{"compound": "Sr4Bi2Sb", "space_group": "I-42d", "system": "Si substituting for Sb, 1 in 4", "method": "PET-OMAD-S (machine-learned potential)", "substitution energy [eV]": 2.4}
{"compound": "Bi2O2Se", "space_group": "No. 139", "system": "Fe atom occupying a Bi lattice site (Fe_{Bi}), 1/10 substitution", "method": "hybrid DFT (HSE06)", "substitution energy [eV]": 0.1}
{"compound": "Cd2S5SeZn4", "space_group": "No. 6", "system": "Al atom occupying a Cd lattice site (Al_{Cd}) (next to 3 S and 1 Se), 1/4 substitution", "method": "hybrid DFT (HSE06)", "remark": "doubtful: it includes the strain energy of another functional's geometry", "substitution energy [eV]": 0.9}
{"compound": "AlAuTa2", "space_group": "No. 71", "system": "Cu atom occupying an Au lattice site (Cu_{Au}), 1/9 substitution", "method": "SevenNet-l3i5 (machine-learned potential)", "substitution energy [eV]": 0.6}
{"compound": "Ni3Ti-type Pt3Ti", "system": "Mo atom occupying a Ti lattice site (Mo_{Ti}) (site 1 of 2), 1/8 substitution", "method": "DFT (r2SCAN)", "substitution energy [eV]": 2.9}
{"compound": "β-Li3O4Ta", "space_group": "No. 15", "system": "Ru atom occupying a Ta lattice site (Ru_{Ta}), 1/4 substitution", "method": "SevenNet-0 (machine-learned potential)", "substitution energy [eV]": 7.6}
{"compound": "Ta4InC2As", "space_group": "P-6m2", "system": "Si substituting for As, 1 in 4", "method": "hybrid DFT (HSE06)", "substitution energy [eV]": 0.4}
{"compound": "TeTl", "space_group": "No. 15", "system": "Si atom occupying a Tl lattice site (Si_{Tl}), 1/16 substitution", "method": "DFT (r2SCAN)", "substitution energy [eV]": 1.3}
{"compound": "γ-InSe", "space_group": "R3m", "system": "Be substituting for In (site 1 of 2), 1 in 14", "method": "r²SCAN+D3(BJ)", "remark": "doubtful: it includes the strain energy of another functional's geometry", "substitution energy [eV]": 0.8}
{"compound": "B4NiY", "space_group": "No. 139", "system": "Al atom occupying a B lattice site (Al_{B}) (3-fold site), 1/16 substitution", "method": "r²SCAN+rVV10", "substitution energy [eV]": 2.7}
{"compound": "AlAsGa2N2", "space_group": "No. 156", "system": "Zn atom occupying an Al lattice site (Zn_{Al}) (3-fold site), 1/6 substitution", "method": "r²SCAN+D4", "substitution energy [eV]": 0.5}
{"compound": "Ti3Cu", "space_group": "Pm-3m", "system": "W substituting for Ti, 1 in 24", "method": "AM05", "remark": "doubtful: it includes the strain energy of another functional's geometry", "substitution energy [eV]": 0.1}
{"compound": "ordered PbS0.4Te0.6", "space_group": "No. 12", "system": "Bi atom occupying a Te lattice site (Bi_{Te}) (site 1 of 2), 1/9 substitution", "method": "DFT (r2SCAN)", "substitution energy [eV]": 1.8}
{"compound": "Sc4Zr", "space_group": "No. 12", "system": "Hf atom occupying a Sc lattice site (Hf_{Sc}), 1/24 substitution", "method": "hybrid DFT (HSE06)", "remark": "doubtful: it includes the strain energy of another functional's geometry", "substitution energy [eV]": 0.0}
{"compound": "L10 RhV", "system": "Ni atom occupying a Rh lattice site (Ni_{Rh}), 1/16 substitution", "method": "hybrid DFT (HSE06)", "remark": "doubtful: the cells may differ in a second way, such as a distortion that only some of them made, so their differences needn't come from the stated change", "substitution energy [eV]": 0.6}
{"compound": "CuInY", "space_group": "No. 157", "system": "Zn atom occupying a Cu lattice site (Zn_{Cu}) (next to 3 In and 6 Y), 1/9 substitution", "method": "hybrid DFT (HSE06)", "substitution energy [eV]": 0.0}
{"compound": "S3Se2Sn3Te", "space_group": "No. 1", "system": "Sb atom occupying a Te lattice site (Sb_{Te}), 1/4 substitution", "method": "r²SCAN+D3(BJ)", "substitution energy [eV]": 0.9}
{"compound": "Ag3Al4Sr2Zn", "space_group": "No. 21", "system": "In atom occupying an Ag lattice site (In_{Ag}) (4-fold site), 1/9 substitution", "method": "WC", "remark": "doubtful: it includes the strain energy of another functional's geometry", "substitution energy [eV]": -0.1}
{"compound": "pilsenite (Bi4Te3)", "space_group": "No. 166", "system": "Y atom occupying a Bi lattice site (Y_{Bi}) (6-fold site), 1/16 substitution", "method": "vdW-DF-cx", "remark": "doubtful: it includes the strain energy of another functional's geometry", "substitution energy [eV]": -2.7}
{"compound": "IrNi2Rh", "space_group": "No. 99", "system": "Mn atom occupying a Ni lattice site (Mn_{Ni}) (next to 4 Ir and 8 Ni), 1/16 substitution", "method": "DFT (PBEsol)", "substitution energy [eV]": -0.4}
{"compound": "Ni2Si2Zr", "space_group": "No. 139", "system": "Cr atom occupying a Zr lattice site (Cr_{Zr}), 1/5 substitution", "method": "DFT (r2SCAN)", "substitution energy [eV]": 3.1}
{"compound": "AgLa4Zn3", "space_group": "No. 123", "system": "Sc atom occupying a La lattice site (Sc_{La}) (next to 4 Ag, 6 La and 4 Zn), 1/16 substitution", "method": "DFT (LDA)", "remark": "doubtful: it includes the strain energy of another functional's geometry", "substitution energy [eV]": 0.0}
{"compound": "Ga3Ge2O14Sr3Ta", "space_group": "No. 150", "system": "Al atom occupying a Ge lattice site (Al_{Ge}), 1/4 substitution", "method": "DFT (r2SCAN)", "substitution energy [eV]": -0.6}
{"compound": "AgGaO4Zn2", "space_group": "No. 121", "system": "Ca atom occupying an Ag lattice site (Ca_{Ag}), 1/4 substitution", "method": "hybrid DFT (HSE06)", "remark": "doubtful: it includes the strain energy of another functional's geometry", "substitution energy [eV]": -4.3}